First-principles data

- Mo(acac)3* ⟶ Mo(acac)2* + acac* over Mo(110) at a precoverage of 8.0 CO nm⁻², 1.75 nm² cell, acac: acetylacetonate: harmonic transition-state theory on optB88-vdW//rev-vdW-DF2 (remark: the same calculation in rev-vdW-DF2 missed its lab check on clean surfaces' barriers; a lower path may have been missed; any barrier to entering the layer is left out; may be too fast, as any rise to the separated fragments isn't counted) log10 of the unblocked reaction probability per gas-surface encounter at 300 °C (no blocking by the layer) 0.0
- H2O* → OH* + H* on acac-precovered Ir(211) (1.6 acac/nm²), 1.82 nm² cell, acac: acetylacetonate: harmonic transition-state theory on r²SCAN+rVV10//rev-vdW-DF2 (remark: the same calculation in rev-vdW-DF2 missed its lab check on clean surfaces' barriers; the layer has a lower arrangement that the search missed; counts from the reactant's rearranged layer; the top may be too high, as its layer is in a higher form than the reactant's; the search may have missed a lower arrangement of the layer; any barrier to entering the layer is left out) log10 of the unblocked reaction probability per gas-surface encounter at 300 °C (no blocking by the layer) -0.5
- H2O* → OH* + H* step on an Ru(10-15) slab with 1.2 chd per nm² already adsorbed, 1.69 nm² cell, chd: 1,3-cyclohexadiene: harmonic transition-state theory on rev-vdW-DF2 (remark: this method missed its lab check on clean surfaces' barriers; any barrier to entering the layer is left out) log10 of the unblocked reaction probability per gas-surface encounter at 300 °C (no blocking by the layer) -1.0
- reaction Rh(hfac)(CO)2* → Rh(CO)2* + hfac* on Rh(211) precovered with 5.6 Al per nm², 1.78 nm² cell, hfac: hexafluoroacetylacetonate: harmonic transition-state theory on optB88-vdW//rev-vdW-DF2 (remark: the same calculation in rev-vdW-DF2 missed its lab check on clean surfaces' barriers; may be too fast, as any rise to the separated fragments isn't counted; DFT didn't follow the whole path) log10 of the reaction probability per incident gas molecule at 300 °C 0.0